First-principles data

NaInCl4 (space group P3m1, No. 156) / r²SCAN+D4 (remark: doubtful) / hole effective mass (harmonic mean over directions) 3.468 m₀
ScTaCl8 (space group P2, No. 3) / PBE+D3(BJ) (remark: doubtful) / hole effective mass (harmonic mean over directions) 2.171 m₀
Pb3ZnSSe3 (space group R3m, No. 160) / LDA / hole effective mass (harmonic mean over directions) 0.559 m₀
K4ZnP2 (space group R-3m, No. 166), [0001]–[1-100] shear strain: +1.5% / SCAN (remark: doubtful) / hole effective mass (harmonic mean over directions) 2.719 m₀